{"formula": "BaPb₃Cu₄Te₈", "sg": "#107", "xc": "r²SCAN", "V/N [A^3/atom]": 29.9}
{"formula": "Ca₄Rh₂Zn₃", "sg": "#12", "case": "(100) surface plane, 14.5 Å slab", "xc": "r²SCAN", "remark": "doubtful", "density of electronic states g(E) within roughly 0.2 eV on either side of the Fermi level [states/eV per atom]": 0.439}
{"formula": "FeW3", "sg": "Fm-3m", "case": "Ni substituting for W (next to 8 W), 1 in 24", "xc": "r²SCAN", "density of electronic states g(E) within roughly 0.4 eV on either side of the Fermi level [states/eV per atom]": 0.650, "spin polarization P close to the Fermi level [%]": 23.40, "cell spin magnetic moment [μ_B]": 16.7, "highest spin moment of any atom [μ_B]": 2.454}
{"formula": "ZrTiTe₃", "sg": "#11", "xc": "GGA-PBEsol", "formation energy [eV per atom]": -0.85}
{"formula": "La₅Ru₂Zn", "sg": "#69", "case": "neutral ruthenium vacancy (V_{Ru}), supercell size: 32 atoms", "xc": "r²SCAN", "average outward breathing displacement of the defect's nearest neighbours [angstrom]": 0.105, "maximum atomic displacement in the host lattice [angstrom]": 0.215}
{"formula": "Nb₃V", "sg": "#225", "xc": "PET-MAD-S 1.6 (machine-learned potential)", "modulus of rigidity (Hill average) [GPa]": 19.13, "aggregate Young's modulus Y (VRH) [GPa]": 54.65, "C11 [GPa]": 170.1, "C12 [GPa]": 105.0, "C44 [GPa]": 13.20, "Voigt-Reuss-Hill Poisson ratio ν_VRH": 0.428}
{"formula": "RbTlI2", "sg": "R3m", "case": "(11-20) surface, 9.8 Å film", "xc": "GGA-PBEsol", "computed band gap [eV]": 2.89}
{"formula": "Cs₂AlH₅", "sg": "#123", "xc": "GGA-PBEsol", "electron effective mass [m0]": 0.51}
{"formula": "Ti₂CGe MAX phase", "case": "neutral carbon self-interstitial (Cᵢ), 32-atom host supercell, chemical potentials taken from the elemental phases", "xc": "LAK", "remark": "doubtful: it includes the strain energy of another functional's geometry", "defect formation enthalpy ΔH_f [eV]": 3.10}
{"formula": "CuBiS₂", "sg": "#43", "case": "(100) surface plane, 7.6 Å slab", "xc": "r2SCAN+D4", "computed minimum vertical band gap [eV]": 1.078, "measured": "bulk CuBiS2 (Pnma): band gap = 1.65 eV (approximate value)"}
{"formula": "InSeO₃F", "sg": "#11", "xc": "r2SCAN+rVV10", "computed minimum vertical band gap [eV]": 3.966}
{"formula": "Mg₂Ge₂PSbAs₂", "sg": "#5", "xc": "PBEsol+D3", "harmonic mean of the directional hole effective masses [m0]": 0.139, "energy relative to the composition-weighted average of Mg₂Ge₂PAs₃ and Mg₂Ge₂PSb₃ in their C2 forms [meV per atom]": 3.398}